crystal & symmetry & case & functional & remark & result \\
\hline
(001)-oriented tetragonal LaCoGeN surface & P4/nmm, #129 & - & PET-MAD, on structures that it relaxed and DFT didn't & on the LaN side of (001), with the saddle 0.04 eV below the gas & dissociative adsorption barrier of gas-phase H2 (MLIP, on MLIP-relaxed structures) 0.00 eV \\
(110)-oriented orthorhombic Pd3Te2 surface & Cmcm, #63 & - & PET-MAD, on structures that it relaxed and DFT didn't & on (110), next to Pd & dissociative adsorption barrier of gas-phase H2 (MLIP, on MLIP-relaxed structures) 0.38 eV; MLIP transition-state energy for H2 dissociation on MLIP-relaxed structures 0.38 eV; MLIP energy of adjacent coadsorbed H2 fragments (MLIP-relaxed structures) -0.01 eV \\
(100)-oriented rock-salt zirconium nitride surface & Fm-3m, #225 & - & PET-MAD, on structures that it relaxed and DFT didn't & on (100), next to N and Zr & dissociative adsorption barrier of gas-phase H2 (MLIP, on MLIP-relaxed structures) 0.83 eV; MLIP transition-state energy for H2 dissociation on MLIP-relaxed structures 0.83 eV; MLIP energy of adjacent coadsorbed H2 fragments (MLIP-relaxed structures) 0.74 eV \\
(001)-oriented tetragonal Gd4Co3Ga16 surface & P4/mmm, #123 & - & PET-MAD, on structures that it relaxed and DFT didn't & on the CoGa4 side of (001), nearest to Co & dissociative adsorption barrier of gas-phase H2 (MLIP, on MLIP-relaxed structures) 0.24 eV; MLIP transition-state energy for H2 dissociation on MLIP-relaxed structures 0.24 eV \\
(010)-oriented orthorhombic BaCoO2 surface & Cmcm, #63 & - & PET-MAD, on structures that it relaxed and DFT didn't & on (010), next to Ba and O & dissociative adsorption barrier of gas-phase H2 (MLIP, on MLIP-relaxed structures) 0.89 eV; activation energy for H2* dissociation (ML potential energies and geometries) 1.14 eV; MLIP transition-state energy for H2 dissociation on MLIP-relaxed structures 0.89 eV \\
(001)-oriented tetragonal ZrMoN surface & P4/nmm, #129 & - & PET-MAD, on structures that it relaxed and DFT didn't & on (001), next to N and Zr & dissociative adsorption barrier of gas-phase H2 (MLIP, on MLIP-relaxed structures) 0.91 eV; MLIP transition-state energy for H2 dissociation on MLIP-relaxed structures 0.91 eV; MLIP energy of adjacent coadsorbed H2 fragments (MLIP-relaxed structures) 0.85 eV \\
(010)-oriented orthorhombic Lu2Ni2In surface & Cmmm, #65 & - & PET-MAD, on structures that it relaxed and DFT didn't & on the Lu side of (010) & dissociative adsorption barrier of gas-phase H2 (MLIP, on MLIP-relaxed structures) 0.00 eV \\
(010)-oriented orthorhombic Os2Ir surface & Cmcm, #63 & - & PET-MAD, on structures that it relaxed and DFT didn't & on (010) & dissociative adsorption barrier of gas-phase H2 (MLIP, on MLIP-relaxed structures) 0.00 eV \\
(101)-oriented tetragonal FeGa surface & P4/mmm, #123 & - & PET-MAD, on structures that it relaxed and DFT didn't & on (101), next to Fe and Ga & dissociative adsorption barrier of gas-phase H2 (MLIP, on MLIP-relaxed structures) 0.06 eV; MLIP transition-state energy for H2 dissociation on MLIP-relaxed structures 0.06 eV \\
TaGe2 & P6222 & (11-21) surface & PET-MAD, on structures that it relaxed and DFT didn't & on (11−21), with the saddle 0.40 eV below the gas & dissociative adsorption barrier of gas-phase H2 (MLIP, on MLIP-relaxed structures) 0.00 eV \\
(0001)-oriented rhombohedral In2Ta2NbSe6 surface & R32, #155 & - & PET-MAD, on structures that it relaxed and DFT didn't & on (0001), nearest to In & dissociative adsorption barrier of gas-phase H2 (MLIP, on MLIP-relaxed structures) 2.211 eV; activation energy for H2* dissociation (ML potential energies and geometries) 2.33 eV; MLIP transition-state energy for H2 dissociation on MLIP-relaxed structures 2.21 eV \\
(112)-oriented α-molybdenum monoboride surface & - & - & PET-MAD, on structures that it relaxed and DFT didn't & on (112), next to B and Mo & dissociative adsorption barrier of gas-phase H2 (MLIP, on MLIP-relaxed structures) 0.01 eV; activation energy for H2* dissociation (ML potential energies and geometries) 0.42 eV; MLIP transition-state energy for H2 dissociation on MLIP-relaxed structures 0.01 eV; MLIP energy of adjacent coadsorbed H2 fragments (MLIP-relaxed structures) -0.70 eV \\